{"formula": "CH2CHCCH2O/Ru(10-11)", "xc": "RPBE//rev-vdW-DF2", "remark": "the same calculation in rev-vdW-DF2 missed its lab check", "energy of formation from CH4(g), H2O(g) and H2(g) [eV]": 4.39}